crystal; functional; calculated smallest direct gap [eV]
scheelite-type BaWO4; HSE06; 6.46